DFT results

Crystal & Space group & Case & Method & Remark & net spin magnetisation per cell [Bohr magnetons] & max. atomic spin moment m$_{s}$ [Bohr magnetons] \\
\hline
tetragonal F$_{2}$Mn$_{2}$OSe$_{2}$Sr$_{2}$ & I4/mmm, No. 139 & As substitutional on Se, substitution level 1/8 & r2SCAN+rVV10 & doubtful & 0.000 & 4.060 \\
ZnTiF6 & P-31c & neutral Zn vacancy, 48-atom cell & PBEsol & - & 2 & 0.143 \\